First-principles data

diamond cubic Si, Au-Na pair (Au_Si–Naᵢ), charge -1, spin 1/2, about C1 symmetry, nucleus: Si with 3 Si at 2.32 to 2.40 Å, 1 Au at 2.46 Å and 1 Na at 2.76 Å, 3.85 Å from the atom with the most spin by HSE06 (remark: rough, as it's sensitive to the k-mesh; the isotropic part lacks core polarization) → ²⁹Si HFC A_xx (principal value of smallest magnitude) -26.6 MHz, ²⁹Si hyperfine parameter A_2 (principal values ordered by magnitude) -27.5 MHz, ²⁹Si principal hyperfine coupling constant of largest magnitude -50.6 MHz